Relaxed structures from a DFT study of one impact of a neutral 25 eV O atom on a rearranged form of bare β-Si3N4(0001); incident along the normal, on a line that passes 1.78 Å from N 0.8 Å below the top and 0.46 Å from Si 1.9 Å below the top

They can include metastable forms, forms that only their symmetry keeps from distorting, and reference structures, such as a clean host or a free molecule. Many lattices were held, and may come from another functional. Learned potentials proposed many of the starting structures, and made any amorphous part.

A slab after an impact (18 H, 60 N, 1 O and 45 Si atoms), relaxed in r2SCAN with the first 60 atoms held:
124
Lattice="-6.5791 11.3953 0 -13.1581 0 0 0 0 21.5" pbc="T T F"
H -2.251 0.976 2
H -6.299 1.361 2
H -11.187 1.461 2
H -8.83 4.775 2
H -12.878 5.159 2
H -4.608 5.26 2
H -15.409 8.573 2
H -6.299 8.957 2
H -11.187 9.058 2
H -8.612 1.866 2.36
H -13.816 2.727 2.36
H -3.89 3.005 2.359
H -15.191 5.664 2.36
H -7.236 6.525 2.36
H -10.469 6.803 2.359
H -8.612 9.463 2.36
H -13.816 10.323 2.36
H -17.048 10.602 2.359
N -4.386 0 3.197
Si -2.672 0.212 3.197
Si -5.427 1.379 3.197
Si -11.638 2.207 3.197
N -13.362 2.392 3.197
N -8.549 2.426 3.197
N -4.406 2.779 3.197
N -10.965 3.798 3.197
Si -9.251 4.011 3.197
Si -12.006 5.177 3.197
Si -5.059 6.006 3.197
N -15.128 6.225 3.197
N -6.782 6.191 3.197
N -10.985 6.577 3.197
N -4.386 7.597 3.197
Si -15.83 7.809 3.197
Si -5.427 8.975 3.197
Si -11.638 9.804 3.197
N -13.362 9.989 3.197
N -8.549 10.023 3.197
N -17.564 10.375 3.197
N -8.772 0 4.649
N -2.173 1.02 4.649
N -11.188 1.372 4.649
N -6.376 1.406 4.649
Si -8.099 1.591 4.649
Si -14.31 2.42 4.649
Si -3.908 3.586 4.649
N -2.193 3.799 4.649
N -8.752 4.818 4.649
N -12.955 5.205 4.649
N -4.609 5.171 4.649
Si -14.678 5.389 4.649
Si -7.731 6.218 4.649
Si -10.487 7.384 4.649
N -8.772 7.597 4.649
N -15.331 8.617 4.649
N -11.188 8.969 4.649
N -6.376 9.003 4.649
Si -8.099 9.188 4.649
Si -14.31 10.017 4.649
Si -17.066 11.183 4.649
Si -2.671 0.211 6.065
Si -5.352 1.319 6.07
Si -11.715 2.163 6.125
N -8.426 2.442 6.149
N -13.405 2.49 6.11
N -4.38 2.77 6.103
N -10.927 3.696 6.103
Si -9.241 3.999 6.069
Si -11.931 5.101 6.068
Si -5.131 5.981 6.118
N -6.824 6.29 6.103
N -10.961 6.552 6.092
N -17.491 7.513 6.105
Si -15.799 7.817 6.094
Si -5.352 8.904 6.056
Si -11.716 9.774 6.108
N -8.446 10.047 6.135
N -13.409 10.086 6.099
N -17.523 10.346 6.1
N -10.933 11.306 6.09
N -14.99 6.254 6.154
N -2.397 1.305 7.322
N -8.975 5.099 7.322
N -15.503 8.868 7.413
N -11.544 1.176 7.517
N -4.966 5.008 7.513
N -11.546 8.784 7.484
N -6.161 1.133 7.624
Si -14.363 2.529 7.573
Si -3.88 3.677 7.58
N -12.74 4.929 7.633
Si -7.785 6.327 7.563
Si -10.463 7.455 7.558
N -6.222 8.717 7.571
Si -7.87 9.32 7.626
Si -14.339 10.135 7.568
Si -17.037 11.232 7.587
Si -7.83 1.722 7.652
Si -14.402 5.545 7.661
N -8.736 0.19 7.804
N -15.314 4.011 7.802
N -8.756 7.791 7.786
Si -12.752 0.376 8.603
Si -6.162 4.206 8.608
Si -12.723 7.975 8.593
N -7.639 3.062 8.73
N -14.237 6.907 8.745
N -7.661 10.645 8.722
Si -4.914 1.397 8.849
Si -11.476 5.179 8.843
Si -18.184 8.931 8.814
Si -2.182 0.597 8.894
Si -8.748 4.398 8.895
N -13.818 1.691 9.041
N -4.824 3.089 8.977
N -7.241 5.51 9.038
N -11.397 6.869 8.963
Si -15.548 8.099 8.99
N -13.495 9.5 9.039
N -18.004 10.621 8.959
N -17.142 7.843 9.399
N -3.742 0.482 9.508
N -10.31 4.266 9.511
O -14.705 9.249 9.872
